* 4H-SiC (P63mc, hexagonal), chlorine substitutional on carbon, 4H polytype, charge 0, spin 1/2, on the hexagonal site of C, about Cs symmetry, nucleus: C with 4 Si at 1.83 to 1.91 Å, 1.83 Å from the atom with the most spin, mean of 2 alike: r2SCAN on HSE06 geometries (remark: in a test radical the isotropic part was over 25% off the all-electron value) A_iso(¹³C) 29.3 MHz, ¹³C anisotropic hyperfine parameter b (A∥ = a + 2b) 2.51 MHz